PET-MAD-S 1.6 (machine-learned potential) gives FrCsAgGaCl6 in F-43m a frequency of the lowest Γ-point optical mode (negative values denote imaginary frequencies) of 53.94 cm^-1.

PET-MAD-S 1.6 (machine-learned potential) gives PdFr2H6 in Fm-3m (at 1 GPa) a mean atomic volume of 21.6 Å³ per atom.

SevenNet-l3i5 (machine-learned potential) gives SnGeSiO6 in P312 an elastic modulus C44 of 122.7 GPa, a Poisson's ratio (Voigt–Reuss–Hill average) of 0.237, a longitudinal wave speed cL in a polycrystal of 7.753 km s⁻¹, an aggregate shear-wave velocity VS of 4.551 km s⁻¹ and an elastic Debye temperature θD of 698.0 K.

PET-OMat-S (machine-learned potential) predicts that TiV3C2Ge2 in P3m1 has a ΔEf of -0.61 eV atom⁻¹.